DFT results

RPBE-D3//r2SCAN+rVV10 run on MeOH adsorbed on Si(110), with one H on each top Si atom, coverage 0.80 per nm², intact (remark: not checked against measurements) finished: adsorbate binding energy Eb (more negative = stronger binding) = -0.20 eV
HSE06-D3//r2SCAN+rVV10 run on SF4 adsorbed on α-cristobalite SiO2(101) with 2.4 –OSi(CH3)3 and 2.4 –OH per nm², coverage 0.61 per nm², intact (remark: not checked against measurements; distant slab atoms move, so it may depend on the cell's size; one of several forms of this termination; at best metastable, as a reacted form is lower in r2SCAN+rVV10) finished: adsorbate binding energy Eb (more negative = stronger binding) = -0.38 eV